First-principles data

clean GaN(000-1) 2x2, Ga adatom model, neutral Al atom on Ga's site, lateral cell area of 1.05 nm² by RPBE//r²SCAN+rVV10 (remark: r2SCAN+rVV10 missed its lab check) → segregation energy from the sixth atomic layer to an adatom's place (negative if favourable) 0.45 eV, subsurface segregation energy from layer 6 to layer 2, negative if favored -0.01 eV, layer-6-to-layer-4 segregation energy, negative values favour segregation -0.02 eV
clean Si(111) 2×2 surface with Si adatoms, neutral Sb atom on Si's site, lateral cell area of 1.54 nm² by HSE06-D3(BJ)//r²SCAN+rVV10 (remark: r2SCAN+rVV10 missed its lab check) → segregation energy from the sixth atomic layer to an adatom's place (negative if favourable) -1.38 eV, segregation energy from the sixth atomic layer to the top atomic layer (a site that bears an adatom) (negative if favourable) -0.93 eV, segregation energy from the sixth atomic layer to the top atomic layer (a threefold site) (negative if favourable) -1.44 eV, subsurface segregation energy from layer 6 to layer 2, negative if favored -0.62 eV, total-energy difference E_3rd layer − E_6th layer -0.26 eV
H-covered AlN(0001)-2×2 with N adatoms, neutral P atom on N's site, lateral cell size 1.00 nm² by HSE06-D3(BJ)//r²SCAN+rVV10 (remark: r2SCAN+rVV10 missed its lab check) → segregation energy from the sixth atomic layer to an adatom's place (negative if favourable) -3.30 eV, segregation energy from the sixth atomic layer to the second atomic layer (negative if favourable) -4.03 eV, segregation energy from the sixth atomic layer to the fourth atomic layer (negative if favourable) -0.33 eV
clean Si(111)-2×2 with adatoms, neutral Ge atom on Si's site, 1.54 nm² cell by HSE06-D3(BJ)//r²SCAN+rVV10 (remark: r2SCAN+rVV10 missed its lab check) → segregation energy from the sixth atomic layer to an adatom's place (negative if favourable) -0.34 eV, segregation energy from the sixth atomic layer to the top atomic layer (a site that bears an adatom) (negative if favourable) -0.14 eV, segregation energy from the sixth atomic layer to the top atomic layer (a threefold site) (negative if favourable) -0.28 eV, subsurface segregation energy from layer 6 to layer 2, negative if favored -0.03 eV, total-energy difference E_3rd layer − E_6th layer -0.02 eV
clean Ge(111) 2×2 surface with Ge adatoms, neutral B atom on Ge's site, lateral cell area of 1.66 nm² by RPBE//r²SCAN+rVV10 (remark: r2SCAN+rVV10 missed its lab check) → segregation energy from the sixth atomic layer to an adatom's place (negative if favourable) 1.29 eV, segregation energy from the sixth atomic layer to the top atomic layer (a site that bears an adatom) (negative if favourable) 1.02 eV, segregation energy from the sixth atomic layer to the top atomic layer (a threefold site) (negative if favourable) 0.56 eV, subsurface segregation energy from layer 6 to layer 2, negative if favored -0.07 eV, total-energy difference E_3rd layer − E_6th layer -0.20 eV
clean Ge(111) 2×2 surface with Ge adatoms, neutral P atom on Ge's site, lateral cell area of 1.66 nm² by RPBE//r²SCAN+rVV10 (remark: r2SCAN+rVV10 missed its lab check) → segregation energy from the sixth atomic layer to an adatom's place (negative if favourable) 0.11 eV, segregation energy from the sixth atomic layer to the top atomic layer (a site that bears an adatom) (negative if favourable) -0.42 eV, segregation energy from the sixth atomic layer to the top atomic layer (a threefold site) (negative if favourable) -0.72 eV, subsurface segregation energy from layer 6 to layer 2, negative if favored -0.64 eV, total-energy difference E_3rd layer − E_6th layer -0.32 eV
clean Si(111) 2×2 surface with Si adatoms, neutral Ga atom on Si's site, lateral cell area of 1.54 nm² by HSE06-D3(BJ)//r²SCAN+rVV10 (remark: r2SCAN+rVV10 missed its lab check; the reference has a trapped carrier, so it depends on that one's depth) → segregation energy from the sixth atomic layer to an adatom's place (negative if favourable) -1.19 eV, segregation energy from the sixth atomic layer to the top atomic layer (a site that bears an adatom) (negative if favourable) -0.83 eV, segregation energy from the sixth atomic layer to the top atomic layer (a threefold site) (negative if favourable) -0.75 eV, subsurface segregation energy from layer 6 to layer 2, negative if favored -0.46 eV, total-energy difference E_3rd layer − E_6th layer -0.39 eV
GaN (0001) growth surface, 2×2, with N adatoms and H surface coverage, neutral C atom on N's site, lateral cell area of 1.05 nm² by RPBE//r²SCAN+rVV10 (remark: r2SCAN+rVV10 missed its lab check; includes a rearrangement of the surface; the polar slab has an unscreened field) → segregation energy from the sixth atomic layer to an adatom's place (negative if favourable) -0.65 eV
clean GaN(000-1)-2×2 with Ga adatoms, neutral Si atom on Ga's site, 1.05 nm² cell by RPBE//r²SCAN+rVV10 (remark: r2SCAN+rVV10 missed its lab check; the polar slab has an unscreened field; the reference has a trapped carrier, so it depends on that one's depth) → segregation energy from the sixth atomic layer to an adatom's place (negative if favourable) 1.45 eV, subsurface segregation energy from layer 6 to layer 2, negative if favored -0.84 eV, layer-6-to-layer-4 segregation energy, negative values favour segregation -0.17 eV
GaN (0001) growth surface, 2×2, with N adatoms and H surface coverage, neutral S atom on N's site, lateral cell area of 1.05 nm² by RPBE//r²SCAN+rVV10 (remark: r2SCAN+rVV10 missed its lab check; includes a rearrangement of the surface; may include the trapping of the dopant's carrier; the polar slab has an unscreened field) → segregation energy from the sixth atomic layer to an adatom's place (negative if favourable) -1.92 eV, subsurface segregation energy from layer 6 to layer 2, negative if favored -2.77 eV